formula; space group; system; functional; remark; result
rhombohedral lanthanum aluminium oxide; -; W_i center; r2SCAN; -; "W–O nearest-neighbour bond length for charge +2 1.97 Å; W–O nearest-neighbour bond length for charge -1 2.13 Å"
gaseous NiH(SH)Cl2; -; -; r2SCAN-D4//ωB97X-D3(BJ); "spin-contaminated; a species has a lower, rearranged form"; singlet–triplet energy difference (triplet minus singlet) -1.1 kJ mol⁻¹
interstitial Bi solute atom in hydrogen-containing amorphous silicon nitride (SiN:H, 20% H); -; q = +2 e, Fermi level in mid-gap, arithmetic mean over the global-minimum sites of the cells; DD-PBE0 on r2SCAN geometries; "not checked against measurements; the glass is a bond-switching model; the guest binds to a flaw of the glass in some cells"; solution energy relative to a free Bi atom 1.29 eV
4H-carborundum; -; substitutional vanadium on the Si site paired with a F interstitial defect, 4H polytype, charge -1, spin 1/2, on the hexagonal site of Si, about Cs symmetry, nucleus: Si with 4 C at 1.89 to 1.91 Å, 3.11 Å from the atom with the most spin, mean of 2 alike; r2SCAN on HSE06 geometries; the isotropic part lacks core polarization; "²⁹Si Fermi contact term -6.53 MHz; axial component b of the ²⁹Si hyperfine tensor (A∥ = a + 2b) -0.83 MHz"
rutile TiO2; P42/mnm; Ru on Ti's site, net spin 3 μB at charge +1 and 2 μB at charge 0, in a metastable form at charge +1; r2SCAN; "the carrier changes its orbital on the way; depends on the cell's size; the host also self-traps holes; such barriers missed their lab check, and real ones can be far lower"; "classical hole capture barrier at charge 0 from the configuration coordinate diagram 0.05 eV; Marcus activation energy for hole capture by the defect in charge state 0 0.06 eV"
polar orthorhombic (Pca21) Hf0.5Zr0.5O2 with Tb on 6.25% of the cation sites and compensating vacancies on 1.56% of the O sites; -; stress-free, one quasi-random Hf15Zr15Tb2O63 cell, single domain, axis 1 the long one and 3 along the polarization as counted from fluorite; HSE06; not checked against measurements; "piezo coefficient d33 -1.6 pm/V; piezo coefficient d31 -3.4 pm/V; piezo coefficient d32 -2.2 pm/V; piezo coefficient d15 -3.6 pm/V; piezo coefficient d24 6.4 pm/V; effective piezoelectric coefficient d33,f of a clamped film along c -3.23 pm/V"
polar orthorhombic (Pca21) Hf0.5Zr0.5O2 with Zn on 3.12% of the cation sites and compensating vacancies on 1.56% of the O sites; -; coherent with the (111) plane of the polar phase at 0% biaxial strain, in its own most stable orientation, one SQS supercell (Zr16Hf15ZnO63); r2SCAN+rVV10; not checked against measurements; relative energy with respect to the ferroelectric Pca2_1 film 0.0 meV per formula unit
amorphous In-Ga-Zn oxide (In:Ga:Zn = 3:1:1); -; "O atom (bonded to 1 In, 1 Ga and 1 Zn; 3.70 Å from the defect) at an O vacancy with one H 2.9 Å away (charge -1; as H on metal; the missing O was bonded to 2 In, 1 Ga and 1 Zn; the metals nearest to the vacant site are Ga at 1.4 Å, In at 2.0 Å, In at 2.2 Å, Zn at 2.4 Å and Ga at 3.2 Å)"; r2SCAN; "such values missed their lab check; a learned potential made the glass; the structure isn't a minimum in HSE06; it may ionize in a larger cell; metals trap two of the electrons, and in HSE06 such forms are almost never as stable as charge +1"; "NQCC C_Q for ¹⁷O 5.36 MHz; quadrupolar asymmetry parameter η_Q 0.42"
zirconium boride (ZrB2); P6/mmm; vacancy-mediated Ta diffusion, substituting for Zr, as a complex with a vacant Zr site; RPBE on r2SCAN geometries; "the same calculation in r2SCAN missed its lab check; may not be converged with the cell's size"; activation energy of diffusion at a fixed vacancy concentration 6.38 eV
Zn and Ti co-doped wurtzite AlN (16.7% and 16.7% of cation sites, respectively); -; (0001) film biaxially strained by +3%, one Al32Zn8Ti8N48 SQS, P reversal in 48 f.u., lowest path found, path unconstrained; LDA; not checked against measurements; ferroelectric switching barrier 63.6 meV per formula unit
amorphous Ga-Zn oxide (Ga:Zn = 1:2); -; "Zn atom (bonded to 4 O; 3.90 Å from the defect) at an O vacancy (charge +2; the missing O was bonded to 1 Ga and 2 Zn; nearest metals Ga at 1.9 Å, Zn at 2.6 Å, Zn at 3.0 Å, Ga at 3.0 Å and Zn at 3.6 Å)"; LAK on r2SCAN geometries; "such values missed their lab check; a learned potential made the glass"; QCC C_Q for Zn-67 -29.3 MHz
5-atom In nanocluster on adsorbate-free beta-Si3N4(0001); -; most favorable adsorption geometry found, cluster unreacted with the surface; r2SCAN+rVV10; "this method missed its lab check; the surface is metastable, as it has a lower form"; "per-atom dissociation energy of the supported cluster into isolated adatoms 0.29 eV; E_(N−1) + E_1 − E_N (adsorbed clusters and isolated adatom) 0.62 eV; binding energy per atom relative to free atoms (positive = bound) 3.38 eV; binding energy relative to separate adsorbed clusters of 3 and 2 atoms (positive if bound) 0.54 eV"